| Compound | Space group | Functional | Remark | Total magnetic moment per atom [μ_B/atom] |
|---|---|---|---|---|
| Nb₄Ti₂N₃Cl₄F₂ | C2/m | r2SCAN+D4 | the magnetic order is undecided | 0.06 |
| ordered ThCd₀.₅Zn₀.₅AsN | R3m | r2SCAN+rVV10 | - | 0.00 |
| NbCrN | P4/nmm | DFT (PBEsol) | - | 0.00 |
| Ir2Mo3O12 | R-3c | hybrid DFT (HSE06) | - | 0.00 |